{"formula": "Li3CaAlTe2Se2", "sg": "Pnma", "case": "As_Se", "xc": "r²SCAN+rVV10, against HSE06's band edges", "dopant acceptor level above the valence-band top [eV]": 1.06, "defect's deepest level, from the nearer band edge [eV]": 1.06}